We ran r2SCAN+D3(BJ) on CaThI6 (space group C2/m) and found that its mean bond length at the I site for 2-fold coordination is 3.096 Å.